Calculated properties

## amorphous indium gallium oxide with an atomic In:Ga ratio of 1:1, O atom (neighbours Ga at 1.96 Å (which has 4 O), Ga at 2.00 Å (4 O), In at 2.15 Å (5 O), In at 2.23 Å (6 O); 2.98 Å from the defect) at an O vacancy (charge +2; the missing O was bonded to 1 In and 2 Ga; nearest metals In at 2.2 Å, Ga at 2.4 Å, Ga at 2.8 Å, In at 2.9 Å and In at 3.4 Å), broadening of 1 eV, energy axis shifted so the ZnO peak matches experiment
r2SCAN with a full core hole results
remark: such values missed their lab check; a learned potential made the glass; includes a lasting rearrangement of the glass
onset of the O K-edge absorption (where the cross-section reaches 0.25 Mb): 532.67 eV
centroid of the O K-edge absorption (over 528 to 548 eV): 538.54 eV
peak energy of the O K-edge absorption (1st of 2 peaks): 534.2 eV
peak energy of the O K-edge absorption (2nd of 2 peaks): 539.8 eV

## ferroelectric orthorhombic HfO2, Ti at the Hf position complexed with Sc at the Hf position, charge 0, spin 1/2, about C1 symmetry, nucleus: Hf with 7 O at 2.03 to 2.26 Å, 4.65 Å from the atom with the most spin
PBEsol on HSE06 geometries results
remark: a lower, rearranged state exists; the electron may be partly the host's own
net spin on the atom (in its Voronoi cell): 0.001 electrons

## tetragonal TaAl3 (space group I4/mmm), D0₂₂, uniaxial tension along [100], other stresses relaxed
r²SCAN results
remark: past the first instability in r2SCAN
distance between the Ta-Al neighbours that the load stretches most (at 13.8% tensile strain): 3.055 Å
distance between the Ta-Al neighbours that the load stretches most (at 14.6% tensile strain): 3.071 Å
distance between the Ta-Al neighbours that the load stretches most (at 15% tensile strain): 3.078 Å
distance between the Ta-Al neighbours that the load stretches most (at 15.6% tensile strain): 3.090 Å
distance between the Ta-Al neighbours that the load stretches most (at 16.2% tensile strain): 3.108 Å
distance between the Ta-Al neighbours that the load stretches most (at 17.5% tensile strain): 3.182 Å

## *Si(CH3)(OC(CH3)(CHC(CH3)(O))) → *SiOC(CH3)(CHC(CH3)(O)) + *CH3 step on platinum (111)
r2SCAN+rVV10//rev-vdW-DF2 results
remark: the same calculation in rev-vdW-DF2 missed its lab check; the barrier may be too low, as DFT didn't follow the whole path
activation barrier from the adsorbed reactant: 1.26 eV

## ZB GaAs, Ga on the As site complexed with As on the Ga site, charge -1, spin 1/2, about C3v symmetry, nucleus: Ga with 1 Ga at 2.39 Å and 3 As at 2.47 to 2.50 Å, 4.63 Å from the atom with the most spin, mean of 3 alike
DD-PBE0 on HSE06 geometries results
remark: this charge is never the stable one; rough, as it's sensitive to the k-mesh; the isotropic part lacks core polarization
isotropic ⁶⁹Ga hyperfine coupling a: -7.91 MHz
axial ⁶⁹Ga hyperfine coupling b (A∥ = a + 2b): 0.50 MHz

## thermal ALD of Rh on Rh(111) from [RhCl(CO)2]2, then Si2H6, doses: 10 Pa for 2 s then 100 Pa for 10 s, with 5 s purges
a mean-field microkinetic model on RPBE//rev-vdW-DF2 (worse than guessing on published processes) results
remark: this model missed its lab check; the model has no sink for the precursor's carbon, so any that stays limits growth; some by-products' volatility is assumed; unlimited, CVD-like growth from an endless supply of gas
net Rh growth per cycle (300 °C): 580 atoms/nm²

## amorphous indium gallium oxide with an atomic In:Ga ratio of 3:1, O atom (bonded to 4 In; 3.29 Å from the defect) at an O vacancy holding one H (charge +1; as H on metal; the missing O was bonded to 4 In; nearest metals In at 2.2 Å, In at 2.3 Å, In at 2.3 Å, In at 2.4 Å and In at 3.6 Å)
HSE06 on r2SCAN geometries results
remark: such values missed their lab check; a learned potential made the glass
quadrupole coupling C_Q of ¹⁷O: -2.83 MHz

## amorphous Ga-Zn oxide (Ga:Zn = 1:2), Zn atom (with a share of the trapped electrons; neighbours O at 1.95, 1.97 and 2.07 Å; nearest metal Zn at 2.48 Å; 1.73 Å from the defect) at an O vacancy (charge 0; the missing O was bonded to 4 Zn; nearest metals Zn at 1.4 Å, Zn at 1.4 Å, Zn at 1.7 Å, Zn at 3.1 Å and Zn at 3.4 Å)
r2SCAN ΔSCF results
remark: not checked against measurements; a learned potential made the glass
core-level Zn 2p binding-energy shift (relative to its element's mean in the defect-free film): -0.02 eV

## clean NiSi(010) (Pnma setting, b the shortest axis), S atom (in F2S; bonded to 2 F, and to Ni of the surface) of reacted SF4 (split into F2S (on Ni) and 2 × F (on Si)), at a coverage of 0.89/nm²
r2SCAN on r2SCAN+rVV10 geometries results
remark: the thin slab distorts; the surface is metastable, as it has a lower form; other products may be lower
Bader charge of S (ground state): 1.16 e
Bader charge of S (with the core hole, counting its charge): 0.75 e
adsorbate's gain of Bader electrons with the core hole (which overstates the charge transfer): 1.04

## amorphous In-Ga-Zn-O (In:Ga:Zn = 1:2:1), O atom (bonded to 1 In, 2 Ga and 1 Zn; 3.70 Å from the defect) at an O vacancy (charge +2; the missing O was bonded to 2 Ga and 1 Zn; nearest metals Ga at 2.5 Å, Zn at 2.7 Å, Ga at 2.7 Å, Ga at 2.9 Å and Ga at 3.1 Å)
r²SCAN results
remark: such values missed their lab check; a learned potential made the glass
quadrupole coupling C_Q of ¹⁷O: 1.43 MHz
field-gradient asymmetry η: 0.63

## beta-Si3N4 (space group P63/m), C on N's site next to interstitial H, on the N site with 3 Si neighbours at a mean 1.74 Å, net spin 1 μB at charge -1 and 0 μB at charge -2, in a metastable form at charge -2
HSE results
remark: one charge is never the lowest (negative U); the pair isn't bound at some charges; such barriers missed their lab check, and real ones can be far lower
classical capture barrier from the configuration-coordinate curves (electron capture at charge -1): 0.25 eV
Marcus capture barrier (electron capture at charge -1): 0.23 eV
Marcus capture barrier (hole capture at charge -2): 2.05 eV

## α-cristobalite SiO2(101) with 4.9 single silanols per nm², reaction O-Zr(NEtMe)3* + NH2 → O-Zr(NEtMe)2(NMeCHMe)* + NH3 (hydrogen abstraction by a radical; following O-H* + Zr(NEtMe)4 → O-Zr(NEtMe)3* + HNEtMe; the grafted Zr is bonded to one O and one OH of the surface), 1.63 nm² cell
transition-state theory on RPBE//r2SCAN+rVV10 results
remark: not checked against measurements; depends by tenths of an eV on whether the radical is hydrogen-bonded; depends on whether the radical takes a hydrogen bond; the saddle may be that of another motion
log10 of the rate of crossing the barrier in s⁻¹ (from the gas at 1 Torr, per free site, 100 °C): 4.6
log10 of the rate of crossing the barrier in s⁻¹ (from the gas at 1 Torr, per free site, 200 °C): 4.3
log10 of the rate of crossing the barrier in s⁻¹ (from the gas at 1 Torr, per free site, 300 °C): 4.2
log10 of the rate of crossing the barrier in s⁻¹ (from the gas at 1 Torr, per free site, 400 °C): 4.2

## amorphous indium zinc oxide with an atomic In:Zn ratio of 1:1, O atom (bonded to 2 In and 2 Zn; 3.59 Å from the defect) at an O vacancy (charge +2; the missing O was bonded to 2 In and 2 Zn; nearest metals Zn at 2.1 Å, Zn at 2.2 Å, In at 2.3 Å, In at 2.8 Å and In at 3.3 Å)
r²SCAN results
remark: such values missed their lab check; a learned potential made the glass
quadrupole coupling C_Q of ¹⁷O: 3.61 MHz
field-gradient asymmetry η: 0.47

## S-site-doped 2H-WS2 (P63/mmc) with an atomic ratio Si/(S + Si) of 2.08% (7.7×10²⁰ cm⁻³), layered bulk, neutral dopants in a periodic supercell, undoped r2SCAN+rVV10 lattice parameters, without SOC
TASK on r2SCAN+rVV10 geometries results
remark: not checked against measurements
energy of the conduction valley at 0.25 of the way from K to H relative to the band edge (undoped host): 0.022 eV
change on doping in the energy of the conduction valley at 0.25 of the way from K to H relative to the band edge: 0.036 eV

## hexagonal NbSi2 (space group P6222), interstitial Ru
r²SCAN results
Bader charge of Ru: -2.36 e
magnetic moment of Ru: 0 μB
relaxation volume: 21.2 Å³
shortest Ru-Si distance: 2.21 Å
shortest Ru-Nb distance: 2.73 Å

## aqueous cleavage of the Si-Si bond of SiF-Si at a corner of a ten-atom cage cut from silicon and capped with H, as on a (111) face (a cluster model of silicon) by water (helped by H3PO4), microsolvated by 3 extra waters, 1 mol/L etchant, associative route
r2SCAN-D4/SMD//B3LYP-D4 results
remark: this method missed its lab check
Gibbs energy barrier at 25 °C (largest rise from the reactants or any minimum reached first): 104.6 kJ/mol
log10 of the Eyring rate per bond in s⁻¹ (25 °C, 1 mol/L of etchant): -5.5

## (-111) HfF4 surface, reaction HfCl2* + F* + SiCl4(g) → HfCl3* + SiFCl3(g) at a top Hf atom (originally bonded to 6 F), A = 1.78 nm² per surface cell
ωB97M-V//r2SCAN+rVV10 results
remark: not checked against measurements; a state may be metastable
reaction energy of the ligand's uptake: 0.03 eV

## hydrogen-terminated silicon (100)-(2×1) with one hydrogen atom at each end of every dimer, band of the rock of CH3 bonded to C (mixed with the skeletal bend at C bonded to two C and O; 8 modes per cell) at the reacting site after the step Si-H* + Ir(acac)3 → Si-Ir(acac)2* + Hacac, A_cell = 1.2 nm²
rev-vdW-DF2 results
remark: the product may have lower forms
harmonic wavenumber (intensity-weighted mean): 999 cm-1

## atomic P on the Mo/Si-terminated tetragonal MoSi2(110) surface, P at 1.9 at./nm², strongest binding site
rev-vdW-DF2 results
vibrational frequency of P in the fixed host (lowest of three modes): 96 cm⁻¹
vibrational frequency of P in the fixed host (middle of three modes): 253 cm⁻¹
vibrational frequency of P in the fixed host (highest of three modes): 366 cm⁻¹

## Al(CH3)Cl2* → Al(CH3)Cl* + Cl* on Co(0001)
harmonic transition-state theory on optB88-vdW//rev-vdW-DF2 results
remark: the same calculation in rev-vdW-DF2 missed its lab check on barriers; a bond is so stretched that an adsorbate may be little more than its pieces; further bonds break past the saddle
log10 of the forward rate constant in s⁻¹ (200 °C): 12.0
log10 of the forward rate constant in s⁻¹ (300 °C): 12.1
log10 of the forward rate constant in s⁻¹ (400 °C): 12.1

## single tungsten atom adsorbed on the Si-terminated (112) facet of C11b-structured WSi2, most stable rearrangement of the surface atoms found with 1×1 periodicity
PBEsol + transition-state theory with r2SCAN vibrations results
remark: the same calculation in r2SCAN missed its lab check on pure metals' adatoms; its lowest form is W on Si's site plus Si adatom; a lower path may exist; may depend on the cell's size; this form of the face wouldn't be stable in equilibrium
log10 of the defect's own diffusion coefficient in cm²/s at 300 °C (along [11-1]): -14.8

## amorphous Ga-Zn oxide (Ga:Zn = 1:1), Ga atom (bonded to 5 O; 3.89 Å from the defect) at an O vacancy holding two H (charge 0; as two H on metals; the missing O was bonded to 2 Ga and 1 Zn; nearest metals Ga at 1.8 Å, Ga at 1.9 Å, Zn at 2.4 Å, Zn at 2.6 Å and Ga at 3.4 Å)
r²SCAN results
remark: such values missed their lab check; a learned potential made the glass; includes a lasting rearrangement of the glass
quadrupole coupling C_Q of ⁷¹Ga: -24.9 MHz
field-gradient asymmetry η: 0.68

## CH3C(CH3)NC(CH3)NCH(CH2)CH2(ads) → CH3C(CH2)NC(CH3)NCH(CH2)CH2(ads) + H(ads) on Al-terminated NiAl(100)
RPBE//rev-vdW-DF2 results
activation barrier from the adsorbed reactant: 1.16 eV

## amorphous In-Zn oxide (In:Zn = 5:1), O atom (bonded to 3 In and 1 Zn; 3.52 Å from the defect) at interstitial H (charge +1; as a hydroxyl; nearest metals Zn at 2.5 Å, In at 2.6 Å, In at 2.6 Å, In at 3.0 Å and Zn at 3.2 Å)
LAK on r2SCAN geometries results
remark: such values missed their lab check; a learned potential made the glass
quadrupole coupling C_Q of ¹⁷O: -2.97 MHz

## 4H-SiC, interstitial F complexed with Ga at the Si position, 4H polytype, charge 0, Cs symmetry, atom: the defect's F, with 1 C and 1 Ga as neighbours
r²SCAN results
single-atom (Einstein) wavenumber (stiffest axis, with all other atoms held): 759 cm-1
single-atom (Einstein) wavenumber (middle axis, with all other atoms held): 317 cm-1
single-atom (Einstein) wavenumber (softest axis, with all other atoms held): 177 cm-1

## cubic Mo (space group Im-3m), defect pair of tungsten and off-center fluorine, each replacing one molybdenum atom,, separated by 4.17 Å, their lattice sites by 3.15 Å, no host atom adjacent to both, 5 Mo around F, 108-site supercell
r²SCAN results
shortest F-Mo distance: 2.18 Å
displacement of F off the lattice site: 1.05 Å

## otherwise H-terminated Ge(001)-(2×1), reaction GeCl4(g) → GeCl3* + Cl* (dissociative adsorption; GeCl3 goes to the Sn atom and Cl to the Ge atom) at neighbouring atoms of two dimers in one row (bare Ge and bare Sn), lateral cell area of 2.56 nm²
transition-state theory on RPBE//r2SCAN+rVV10 results
remark: r2SCAN+rVV10 missed its lab check on barriers; a lower path may exist
log10 of the rate of crossing the barrier in s⁻¹ (from the gas at 1 Torr, per free site, 300 °C): -3.6
log10 of the rate of crossing the barrier in s⁻¹ (from the gas at 1 Torr, per free site, 400 °C): -2.8
log10 of the rate of crossing the barrier in s⁻¹ (from the gas at 1 Torr, per free site, 500 °C): -2.2

## gaseous TiCl(OMe), name: chloro(methoxo)titanium
G0W0@ωB97X-D3(BJ)//ωB97X-D3(BJ) results
remark: not checked against measurements
binding energy of occupied level 7 (counted from the highest, with levels of like energy grouped): 15.8 eV
binding energy of occupied level 8 (counted from the highest, with levels of like energy grouped): 22.2 eV
binding energy of occupied level 9 (counted from the highest, with levels of like energy grouped): 23.6 eV
binding energy of occupied level 10 (counted from the highest, with levels of like energy grouped): 30.5 eV

## wurtzite-phase Al0.67Sc0.33N (0001) layer between two grounded Ti-terminated TiN (111) contacts, 8 cation planes thick, ordered alloy with zigzag chains of the rarer cation, rock-salt TiN strained to fit the film, abrupt single-domain model, polarized from bottom to top, with one N moved from the film's outermost layer into the electrode at the bottom interface, one per 55 Å², neutral cell
RPBE on r2SCAN+rVV10 geometries results
remark: not checked against measurements; the electrode is strained by up to 5.6%
energy to move that N into the electrode: 7.87 eV

## layered hexagonal (held flat) GaN with Sr on 4.17% of the cation sites and Ge on 4.17% of the cation sites, stress-free, one quasi-random Ga44Sr2Ge2N48 cell
GGA-PBEsol results
remark: not checked against measurements
energy relative to the wurtzite phase: 451.8 meV per formula unit

## tetragonal HfSiO4 (space group I41/amd), Zn at the Hf position, spin magnetic moments of 0 and 1 μB in charge states 0 and -1, respectively, metastable in charge state -1
HSE results
remark: one charge is never the lowest (negative U)
mass-weighted displacement ΔQ between the charge states (0/-1): 6.27 amu^½ Å
largest displacement of an atom between the charge states (0/-1): 0.89 Å

## β-Ga2O3, Si at the Ga position complexed with Li at the Ga position, charge -1, at a 4-fold site of Ga and a 6-fold site of Ga, C1 symmetry, local vibrational mode: the highest of 4, mainly a stretch of O-Si
r²SCAN results
remark: its lab check passed, but had no case like this
isotope shift of the harmonic wavenumber (³⁰Si in place of ²⁸Si at the defect's Si): -12.2 cm-1
isotope shift of the harmonic wavenumber (¹⁸O in place of ¹⁶O at an O 1.61 Å from the defect's Si): -29.8 cm-1